DFT results

Task: estimate the HSE06 on r2SCAN geometries result for an additional Ti atom in carbon-doped oxide (SiCOH) with one methyl per Si atom (+1 charge state, Fermi level at the middle of the gap, averaged over supercells using the most stable site in each) (remark: not checked against measurements; the glass is a bond-switching model).
Answer: insertion energy relative to an isolated Ti atom -2.86 eV

Task: estimate the r2SCAN result for a Si dangling bond (backed by three C) with added SH near the interface of SiO2 on the polar faces of 4H-SiC (model 3) (interface 1 (SiO₂ on the silicon face, (0001), of 4H-SiC), 0.7 Å into the 4H-SiC) (remark: one site in one model; one charge is only metastable; a lower structure may be missing; the passivant also bonds to other atoms; its rebonding leaves an atom further out short of a bond; its depth differs with its charge; the same calculation in HSE06 missed its lab check).
Answer: +2/0 CTL referenced to the 4H-SiC VBM -0.68 eV

Task: estimate the r2SCAN molecular dynamics result for the recoil ejection of HfF from the surface of a-HfO₂ dosed with 0.8 HF per nm², starting from the bare surface (27.29 eV center-of-mass recoil of HfF along the outward normal, with its Hf atom 2.00 Å below the highest atom and 5 Hf-O bonds to the substrate, cell area 1.19 nm², T = 0 K, one trajectory) (remark: a learned potential made the glass).
Answer: ejection angle from the surface normal as the HfFO₂ clears the surface 26 deg, lateral KE of the ejected HfFO₂ as it comes clear 0.91 eV, rotation-vibration kinetic energy of the HfFO₂ fragment as it breaks free of the surface 0.85 eV, lattice kinetic energy as the departing HfFO₂ clears the slab 4.06 eV and max atomic displacement (slab atoms, at the time of HfFO₂ escape) 1.82 Å

Q: What does rev-vdW-DF2 give for I/WSi₂(112) (tetragonal, Si termination, O precoverage 12.9 nm⁻²) (supercell area of 1.24 nm²) (remark: this method missed its lab check on clean surfaces; the surface itself rearranges; may include a further rebuilding of the surface)?
A: The adsorption energy, with more negative values meaning stronger binding is -2.17 eV and the change in adsorption energy relative to the clean surface (positive = weaker binding) is 0.58 eV.

Task: estimate the RPBE on r2SCAN geometries result for an iron dopant on a titanium site (FeTi) in TiTaN₂ in I4₁/amd (ordered alloy) (remark: not checked against measurements).
Answer: Fe impurity formation energy, referenced to bulk Fe and bulk Ti 3.19 eV

Q: What does HSE06 give for the silicon–oxygen complex (Si_C–Oᵢ) in 4H-silicon carbide in P6₃mc (hexagonal C site, spin moment 0 μB in charge state +2 and 1 μB in charge state +1, metastable in charge state +1) (remark: one charge is never the lowest (negative U))?
A: The ε(+2/+1) − E_v is 1.73 eV and the E_c − ε(+2/+1) is 1.41 eV.

Q: What does rev-vdW-DF2 give for NH₂ adsorbed on O-precovered Rh(111) with 11.9 O atoms per nm² (supercell area of 1.01 nm²)?
A: The total net Bader charge summed over the adsorbate atoms is -0.10 e, the adsorbate-induced work function change is -0.68 eV and the maximum harmonic vibrational wavenumber of the adsorbate is 3412 1/cm.

Q: What does r2SCAN on r2SCAN+rVV10 geometries give for a surface Ga atom (bonded to 3 O, and to N of the adsorbate; level with the adsorbate-free surface's top heavy atom; one of 2 alike) beside the adsorbed product of the step Hf(NMe2)4 → Hf(NMe2)3* + NMe2* on bare (010) face of beta-Ga₂O₃ (surface concentration Γ = 0.73 nm⁻²) (remark: the surface is metastable, as it has a lower form; the product may have lower forms)?
A: The ground-state QTAIM charge of Ga is 1.83 e, the Bader charge of Ga with the core hole (hole charge included) is 2.19 e and the max–min spread in initial-state Ga 2p3/2 chemical shifts among like atoms is 0.07 eV.

Task: estimate the r2SCAN+rVV10 result for a free-standing fluorite (Fm-3m) CeO₂(111) slab with 5 cation layers (HCl coverage of 3 per 51 Å² on each side) (remark: not checked against measurements).
Answer: average bond length in cation layer 1 from the surface (averaged over both surfaces) 2.357 Å, average bond length in cation layer 2 from the surface (averaged over both surfaces) 2.349 Å and average bond length in cation layer 3 from the surface (averaged over both surfaces) 2.349 Å

Task: estimate the harmonic transition-state theory on r2SCAN+rVV10//rev-vdW-DF2 result for AlH(CH₃)₂(a) → Al(CH₃)₂(a) + H(a) on Al-terminated Al₃Ti(110) predosed to a coverage of 10.0 Cl atoms/nm² (supercell area of 1.4 nm²) (remark: the same calculation in rev-vdW-DF2 missed its lab check on clean surfaces' barriers; the surface itself rearranges; an adsorbed state may be short-lived; the layer has a lower arrangement that the search missed; the barrier may be far too high, as the path may not begin at the reactant's lowest pose; the saddle has no imaginary mode on a rigid slab; may include a further rebuilding of the surface).
Answer: log10 k_f(200 °C) in s⁻¹ 6.0, log10 k_f(300 °C) in s⁻¹ 7.1 and log10 k_f(400 °C) in s⁻¹ 7.8

Task: estimate the HSE06 on r2SCAN geometries result for an O atom (bonded to 2 Ga and 1 Zn; 3.21 Å from the defect) at an O vacancy with one H 2.1 Å away (charge -1; as H on metal; the missing O was bonded to 3 Ga; the metals nearest to the vacant site are Ga at 1.5 Å, Ga at 1.6 Å, Ga at 2.1 Å, Ga at 3.2 Å and Zn at 3.3 Å) in amorphous oxide of Ga and Zn in the atomic ratio 5:1 (remark: such values missed their lab check; a learned potential made the glass; metals trap two of the electrons).
Answer: ¹⁷O QCC (C_Q) -5.26 MHz

Task: estimate the HSE06 on r2SCAN geometries result for an O atom (bonded to 2 In and 1 Ga; 2.92 Å from the defect) at an O vacancy holding one H (charge -1; as H on metal; the missing O was bonded to 3 Ga; nearest metals Ga at 1.5 Å, Ga at 2.1 Å, Ga at 2.4 Å, Ga at 3.7 Å and Ga at 3.8 Å) in amorphous In-Ga-Zn-O (In:Ga:Zn = 1:4:1) (remark: such values missed their lab check; a learned potential made the glass; metals trap two of the electrons, and in HSE06 such forms are almost never as stable as charge +1).
Answer: ¹⁷O QCC (C_Q) 5.57 MHz